Calculated properties

[RPBE] S diffusion along the Σ9 (114)[1-10] symmetric tilt grain boundary in bcc Mo (remark: the same calculation in r2SCAN missed its lab check): total activation energy for diffusion along [1-10] = 1.21 eV
[DFT-r2SCAN] H diffusion along the coincidence interface of Ru(0001) with TiN(001), commensurate 16:11 interface supercell, rotated 4.3°, TiN strained 3.1%/-0.2% (remark: this method missed its lab check; an idealized interface): total activation energy for diffusion along [2-1-10] = 0.45 eV, total activation energy for diffusion along [01-10] = 0.45 eV, activation energy in the easiest direction minus the bulk value = -0.07 eV, Qgb,min − Q_bulk + E_seg = -0.21 eV
[DFT-r2SCAN] Zr diffusion along the coincidence interface of Cu(111) with Ti(0001), matched at 4:3 surface cells, rotated by 30°, Ti strained by -0.6% and -0.6% (remark: this method missed its lab check; an idealized interface; may depend on the cell's width): total activation energy for diffusion along [-101] = 1.12 eV, total activation energy for diffusion along [1-21] = 1.12 eV, activation energy in the easiest direction minus the bulk value = -0.44 eV, Qgb,min − Q_bulk + E_seg = -0.55 eV
[DFT-r2SCAN] Ru diffusion along the Σ3 (111)[1-10] symmetric tilt grain boundary in fcc Rh (remark: this method missed its lab check): total activation energy for diffusion along [1-10] = 3.52 eV, total activation energy for diffusion along [11-2] = 3.52 eV
[DFT-PBEsol] grain boundary diffusion of Ti along the Σ5 (310)[001] symmetric tilt grain boundary in fcc Ir (remark: the same calculation in r2SCAN missed its lab check): total activation energy for diffusion along [001] = 2.52 eV
[DFT-r2SCAN] grain boundary diffusion of Zr along the Σ5 (210)[001] symmetric tilt grain boundary in fcc Cu (remark: this method missed its lab check): total activation energy for diffusion along [001] = 1.67 eV, total activation energy for diffusion along [1-20] = 2.03 eV
[DFT-PBEsol] O diffusing along the (11-23)[1-100] STGB of hcp Ru (remark: the same calculation in r2SCAN missed its lab check): total activation energy for diffusion along [1-100] = 0.73 eV, total activation energy for diffusion along [11-2-2] = 1.05 eV, activation energy in the easiest direction minus the bulk value = -0.30 eV, Qgb,min − Q_bulk + E_seg = -2.20 eV
[DFT-r2SCAN] grain boundary diffusion of H along the Σ5 (210)[001] symmetric tilt grain boundary in fcc Ag (remark: this method missed its lab check): total activation energy for diffusion along [001] = 0.15 eV, total activation energy for diffusion along [1-20] = 0.17 eV, activation energy in the easiest direction minus the bulk value = -0.02 eV, Qgb,min − Q_bulk + E_seg = -0.20 eV